First-principles data

| crystal | case | method | remark | result |
|---|---|---|---|---|
| clean (100) surface of TiN | reaction [C5H8N]* + Ru(tmm)(CO)3 → [C5H8N]Ru(tmm)(CO)2* + CO (Ru(tmm)(CO)3 = tricarbonyl(trimethylenemethane)ruthenium) at a full inhibitor layer of pentanenitrile (bound by BuCN → C5H8N* + ½ H2; 2.8 per nm²), less one molecule per cell,, 1.78 nm² cell | optB88-vdW//r2SCAN+rVV10 | not checked against measurements; a higher saddle may lie on the way; an unconfirmed saddle | transition-state energy (relative to the separated reactants) 0.80 eV; activation barrier (from the adsorbed state) 2.06 eV |
| amorphous Si3N4 with 4.3 NH2 and 4.3 NH per nm² | reaction C11H19O2* + H2O → Hthd + OH* at a full inhibitor layer of 2,2,6,6-tetramethyl-3,5-heptanedione (enol) (bound by Hthd + NH2* → C11H19O2* + NH3; 1.7 per nm²), 1.16 nm² cell | HSE06-D3(BJ)//r2SCAN+rVV10 | r2SCAN+rVV10 missed its lab check on layers' densities and losses; its edge-sharing tetrahedra may be unusually reactive; one patch of a glass that a learned potential made; the slab has a lower form | transition-state energy (relative to the separated reactants) 0.66 eV; reaction energy (from the separated reactants to the separated products) 0.18 eV |
| amorphous HfO₂ with 6.7×10¹⁴ OH/cm² | reaction O-[C6H15Si]* + Hf(NMe2)4 → O-Hf(NMe2)3* + [C6H15Si]NMe2 (Hf(NMe2)4 = tetrakis(dimethylamido)hafnium) at a full inhibitor layer of butyl(dimethylamino)dimethylsilane (bound by SiMe2(nBu)(NMe2) + H* → SiC6H15* + C2H7N; 2.5 per nm²), less one molecule per cell,, 1.19 nm² cell | rev-vdW-DF2//r2SCAN+rVV10 | not checked against measurements; from a constrained structure, not a true saddle; one patch of a glass that a learned potential made | transition-state energy (relative to the separated reactants) 1.46 eV; activation barrier (from the adsorbed state) 1.88 eV |
| bare Cu(111) | reaction [C8H20NSi]* + Ru(EtCp)2 → EtCp* + [C8H20NSi]Ru(EtCp)* (Ru(EtCp)2 = bis(ethylcyclopentadienyl)ruthenium) at a full inhibitor layer of butyl(dimethylamino)dimethylsilane (bound by SiMe2(nBu)(NMe2) → SiC8H20N* + ½ H2; 1.3 per nm²), 1.48 nm² cell | optB88-vdW//r2SCAN+rVV10 | not checked against measurements; an unconfirmed saddle | transition-state energy (relative to the separated reactants) 1.65 eV; activation barrier (from the adsorbed state) 2.76 eV |
| amorphous Al2O3 with 7.2 OH per nm² | reaction [C8H18O3P]H* + MoCl5 → [C8H18O3P]MoCl4* + HCl at a full inhibitor layer of octylphosphonic acid (bound by OctPO3H2 → OctPO3H2*; 4.5 per nm²), 1.11 nm² cell | rev-vdW-DF2//r2SCAN+rVV10 | not checked against measurements; from a constrained structure, not a true saddle; one patch of a glass that a learned potential made; the reference layer relaxed to a lower form; the slab has a lower form | transition-state energy (relative to the separated reactants) 2.32 eV; activation barrier (from the adsorbed state) 2.80 eV |
| bare W(110) | reaction Hf(OtBu)4 → C16H35HfO4* + H* (by C-H scission; Hf(OtBu)4 = tetrakis(tert-butoxo)hafnium) at a full inhibitor layer of butanethiol (bound by BuSH → C4H9S* + ½ H2; 6.1 per nm²), less one molecule per cell,, 1.48 nm² cell | rev-vdW-DF2//r2SCAN+rVV10 | not checked against measurements; the reference layer relaxed to a lower form | transition-state energy (relative to the separated reactants) 2.34 eV; activation barrier (from the adsorbed state) 3.21 eV; shift of the transition-state energy by the inhibitor (inhibited less uninhibited surface, each at its best site) 4.57 eV; reaction energy (from the separated reactants to the adsorbed products) 1.60 eV |
| bare Ru(0001) | reaction [C7H5O2]* + Ru(EtCp)2 → EtCp* + [C7H5O2]Ru(EtCp)* (Ru(EtCp)2 = bis(ethylcyclopentadienyl)ruthenium) at a full inhibitor layer of benzoic acid (bound by PhCOOH → C7H5O2* + ½ H2; 1.9 per nm²), 1.57 nm² cell | rev-vdW-DF2//r2SCAN+rVV10 | not checked against measurements; from a constrained structure, not a true saddle; its electronic state is in doubt | transition-state energy (relative to the separated reactants) 3.74 eV; activation barrier (from the adsorbed state) 4.57 eV |
| OH-covered Cu₂O(100) (5.6 bridging OH per nm²), a model for native Cu oxide | reaction O-H* + HfCl4 → O-HfCl3* + HCl at a full inhibitor layer of acetylacetone (enol) (bound by Hacac + OH* → C5H7O2* + H2O; 2.8 per nm²), less one molecule per cell,, 1.43 nm² cell | optB88-vdW//r2SCAN+rVV10 | not checked against measurements; the inhibitors move aside, over an unknown barrier | transition-state energy (relative to the separated reactants) -0.73 eV; activation barrier (from the adsorbed state) 1.12 eV; shift of the transition-state energy by the inhibitor (inhibited less uninhibited surface, each at its best site) -0.05 eV; reaction energy (from the separated reactants to the adsorbed products) -0.97 eV; reaction energy (from the separated reactants to the separated products) -0.81 eV |
| wurtzite CoO(0001) with 5.7 bridging OH per nm² (a model of cobalt's native oxide) | reaction O-[C4H12NSi]* + Hf(NMe2)4 → O-Hf(NMe2)3* + [C4H12NSi]NMe2 (Hf(NMe2)4 = tetrakis(dimethylamido)hafnium) at a full inhibitor layer of bis(dimethylamino)dimethylsilane (bound by SiMe2(NMe2)2 + H* → SiC4H12N* + C2H7N; 2.8 per nm²), 1.40 nm² cell | optB88-vdW//r2SCAN+rVV10 | not checked against measurements; from a constrained structure, not a true saddle; other bonds change too; this method nearly closes the oxide's gap | transition-state energy (relative to the separated reactants) 3.77 eV; activation barrier (from the adsorbed state) 4.63 eV |
| clean Co(0001) | reaction CoCp2 → Co(C5H5)* + C5H5* (CoCp2 = bis(cyclopentadienyl)cobalt) at a full inhibitor layer of acetic acid (bound by AcOH → C2H3O2* + ½ H2; 6.8 per nm²), 1.47 nm² cell | optB88-vdW//r2SCAN+rVV10 | not checked against measurements; a structure isn't fully relaxed; a surface atom is drawn up, over an unknown barrier; from a constrained structure, not a true saddle | transition-state energy (relative to the separated reactants) 3.66 eV; shift of the transition-state energy by the inhibitor (inhibited less uninhibited surface, each at its best site) 4.50 eV |
| methylated amorphous SiO₂ with 2.8 Si-CH₃/nm² and 1.4 OH/nm² (model of SiOCH) | reaction O-H* + Ni(dmap)2 → O-Ni(dmap)* + Hdmap (Ni(dmap)2 = bis(1-dimethylamino-2-propoxo)nickel) at a full inhibitor layer of (dimethylamino)trimethylsilane (bound by SiMe3(NMe2) + H* → SiC3H9* + C2H7N; 0.7 per nm²), 1.45 nm² cell | rev-vdW-DF2//r2SCAN+rVV10 | not checked against measurements; an unconfirmed saddle; one patch of a glass that a learned potential made; the slab may have a lower form | transition-state energy (relative to the separated reactants) 0.47 eV; activation barrier (from the adsorbed state) 1.26 eV; shift of the transition-state energy by the inhibitor (inhibited less uninhibited surface, each at its best site) 0.81 eV |
| bare TaN(100), cubic phase, distorted | reaction Hf(NMe2)4 → Hf(NMe2)3* + NMe2* (Hf(NMe2)4 = tetrakis(dimethylamido)hafnium) at a full inhibitor layer of aniline (bound by aniline → C6H6N* + ½ H2; 3.9 per nm²), 1.54 nm² cell | optB88-vdW//r2SCAN+rVV10 | not checked against measurements; a structure isn't fully relaxed; from a constrained structure, not a true saddle; its electronic state is in doubt; the ideal slab's distortion is peculiar to this cell | transition-state energy (relative to the separated reactants) 3.19 eV; activation barrier (from the adsorbed state) 4.16 eV; shift of the transition-state energy by the inhibitor (inhibited less uninhibited surface, each at its best site) 6.03 eV |
| clean Pt(111) | reaction [C4H9S]* + MoCl5 → Cl* + [C4H9S]MoCl4 at a full inhibitor layer of butanethiol (bound by BuSH → C4H9S* + ½ H2; 5.4 per nm²), less one molecule per cell,, 1.67 nm² cell | rev-vdW-DF2//r2SCAN+rVV10 | not checked against measurements; a lower path may exist; from a constrained structure, not a true saddle; the products lie above the transition state; the top may be a constrained point on the way into the layer | transition-state energy (relative to the separated reactants) -0.87 eV |
| amorphous WO3 with 4.1 OH per nm² (a model of tungsten's native oxide) | reaction O-H* + MoO2Cl2 → O-MoO2Cl* + HCl at a full inhibitor layer of 3-hexyne (bound by hexyne + H* → C6H11*; 2.7 per nm²), 1.46 nm² cell | optB88-vdW//r2SCAN+rVV10 | not checked against measurements; from a constrained structure, not a true saddle; one patch of a glass that a learned potential made | transition-state energy (relative to the separated reactants) 1.04 eV; activation barrier (from the adsorbed state) 1.71 eV; shift of the transition-state energy by the inhibitor (inhibited less uninhibited surface, each at its best site) 1.32 eV |
| GaN(0001) with 75% of the surface Ga atoms bearing OH and 25% bearing H₂O | reaction O-H* + MoCl5 → O-MoCl4* + HCl, 1.05 nm² cell | r2SCAN+rVV10 | this method missed its lab check on barriers; a higher saddle may lie on the way; other bonds change too; the polar slab has an unscreened field; the slab has a lower form | transition-state energy (relative to the separated reactants) -0.76 eV |
| clean Mo(110) | reaction [C6H12BO2]* + MoO2Cl2 → Cl* + [C6H12BO2]MoO2Cl* at a full inhibitor layer of pinacolborane (bound by HBpin → BC6H12O2* + ½ H2; 2.6 per nm²), 1.54 nm² cell | r2SCAN+rVV10 | not checked against measurements; the top may be a constrained point on the way into the layer | transition-state energy (relative to the separated reactants) -0.01 eV |
| hydroxylated ZrO₂(1̄11) in the monoclinic phase, with 4.5 bridging OH/nm² | reaction [C5H7O2]* + Zr(NMe2)4 → NMe2* + [C5H7O2]Zr(NMe2)3* (Zr(NMe2)4 = tetrakis(dimethylamido)zirconium) at a full inhibitor layer of acetylacetone (enol) (bound by Hacac + OH* → C5H7O2* + H2O; 3.0 per nm²), 1.33 nm² cell | optB88-vdW//r2SCAN+rVV10 | not checked against measurements; a higher saddle may lie on the way; an unconfirmed saddle | transition-state energy (relative to the separated reactants) 1.71 eV; activation barrier (from the adsorbed state) 2.56 eV |
| clean Rh(111) | reaction MoOCl4 → MoCl4* + O*, 0.99 nm² cell | RPBE//r2SCAN+rVV10 | r2SCAN+rVV10 missed its lab check on barriers; a lower path may exist; its electronic state is in doubt; r2SCAN+rVV10's magnetism here may be an artefact | transition-state energy (relative to the separated reactants) -0.30 eV |
| hydroxylated h-La₂O₃(0001) with 10.0 OH nm⁻² | reaction HfCl4 → HfCl3* + Cl* at a full inhibitor layer of aniline (bound by aniline + OH* → C6H6N* + H2O; 3.3 per nm²), 1.20 nm² cell | rev-vdW-DF2//r2SCAN+rVV10 | not checked against measurements; from a constrained structure, not a true saddle; other bonds change too; the slab has a lower form; the surface has many forms, and lower ones may exist; the top may be a constrained point on the way into the layer | transition-state energy (relative to the separated reactants) 0.19 eV; shift of the transition-state energy by the inhibitor (inhibited less uninhibited surface, each at its best site) 2.92 eV |
| Si(110), with one H on each top Si atom | reaction Si-H* + MoOCl4 → Si-MoOCl3* + HCl, 1.25 nm² cell | rev-vdW-DF2//r2SCAN+rVV10 | r2SCAN+rVV10 missed its lab check on barriers; a lower path may exist; a spin crossing wasn't calculated; its electronic state is in doubt | transition-state energy (relative to the separated reactants) 0.86 eV |
| clean Ta(110) | reaction Ru(EtCp)2 → C14H17Ru* + H* (by C-H scission; Ru(EtCp)2 = bis(ethylcyclopentadienyl)ruthenium), 1.23 nm² cell | optB88-vdW//r2SCAN+rVV10 | r2SCAN+rVV10 missed its lab check on barriers | transition-state energy (relative to the separated reactants) -2.75 eV |
| amorphous RuO₂ film on Ru(0001) bearing 3.8 OH/nm² (model of the native oxide on Ru) | reaction [C4H11O3P]* + Ru(tmm)(CO)3 → [C4H11O3P]Ru(tmm)(CO)2* + CO (Ru(tmm)(CO)3 = tricarbonyl(trimethylenemethane)ruthenium) at a full inhibitor layer of butylphosphonic acid (bound by BuPO3H2 + OH* → PC4H10O3* + H2O; 3.8 per nm²), less one molecule per cell,, 1.57 nm² cell | r2SCAN+rVV10 | not checked against measurements; an unconfirmed saddle; its electronic state is in doubt; one patch of a glass that a learned potential made; the reference layer relaxed to a lower form | transition-state energy (relative to the separated reactants) 1.18 eV |